α-cristobalite SiO2(101) with 4.9 single silanols per nm², reaction Ta-O-H* + LaCp3 → Ta-O-La(C5H5)2* + CpH (next cycle's ligand exchange; following O-H* + TaCl5 → O-TaCl4* + HCl and then O-TaCl4* + H2O → O-TaCl3(OH)* + HCl and then O-TaCl3(OH)* + H2O → O-TaCl2(OH)2* + HCl and then O-TaCl2(OH)2* + H2O → O-TaCl(OH)3* + HCl and then O-TaCl(OH)3* + H2O → O-Ta(OH)4* + HCl; the grafted Ta is bonded to one O and one OH of the surface), 1.63 nm² cell by HSE06-D3(BJ)//r2SCAN+rVV10 => calculated thin-slab band gap including surface states before the reaction 6.96 eV, highest occupied orbital energy E_HOMO of the unreacted slab (vacuum level at zero) -8.42 eV, slab ε_LUMO referenced to the vacuum level (before reaction) -1.46 eV, calculated energy gap of the reacted thin slab including surface states once any gaseous product has left 4.72 eV, vacuum-aligned highest occupied eigenvalue of the slab in the final state without any gas-phase product -6.14 eV, lowest unoccupied eigenvalue of the final-state slab (E_vac = 0, any gas-phase product removed) -1.42 eV
Ge(111) with a monolayer of H (one on each outermost Ge atom), etch step (*Ge)SiBr3 + HBr(g) → *GeH + SiBr4(g) (HBr breaking the last Si-Ge back bond), 1.25 nm² cell by HSE06-D3(BJ)//r2SCAN+rVV10 (remark: its k-points omit Γ, so the gap may be too wide) => calculated band gap of the thin slab before the reaction step, including surface states 1.82 eV, slab valence band maximum (VBM) including surface states, relative to vacuum, before reaction -5.17 eV, position of the slab's lowest empty level prior to reaction, with the vacuum level set to zero -3.35 eV, calculated thin-slab E_gap incl. surface states after reaction and desorption of any volatile product 1.82 eV, vacuum-aligned highest occupied level of the product slab, free of gaseous products -4.87 eV, lowest unoccupied eigenvalue of the reacted slab, referenced to the vacuum level, with no gas-phase products present -3.06 eV